TASK gives Re substituting for Mo in MoWS4 (P-6m2) (under -1% of biaxial strain in the (0001) plane, 1 in 4) (remark: doubtful) a total spin moment ms of the cell of 0.292 μB and a largest atomic spin magnetic moment of 0.138 μB.

r²SCAN gives Ge2Mn6Si3SnY (P-6m2) (remark: doubtful: it includes the strain energy of another functional's geometry) a formation enthalpy of -0.27 eV atom⁻¹.

PBE gives HfN2Ti (P4/mmm) (remark: doubtful: it includes the strain energy of another functional's geometry) a formation enthalpy of -1.84 eV atom⁻¹.

PBE gives AuGaAl (F-43m) (remark: without LO-TO splitting) an ω_max(Γ) of 218 cm-1.